{"formula": "lone S adatom on free-standing phosphorene-like (puckered) monolayer SnS", "xc": "r2SCAN+rVV10", "remark": "one charge is never the lowest in HSE06 (negative U); such values missed their lab check", "transition level ε(-/2-) measured from the VBM [eV]": 1.54, "transition level ε(-/2-) measured down from the CBM [eV]": 0.33, "vacuum-referenced (-1/-2) charge transition level [eV]": -3.42}
{"formula": "O interstitial in 10:1:1 (In:Ga:Zn) amorphous In-Ga-Zn oxide", "case": "site hosting a peroxo group at defect charge 0, one O having In and Ga neighbors at 2.12 and 2.15 Å respectively, its partner two In at 2.17 and 2.18 Å", "xc": "r2SCAN", "remark": "a learned potential made the glass; not checked against measurements, and a related check on crystals missed; one site in one model", "transition level ε(0/2-) measured from the VBM [eV]": 0.45}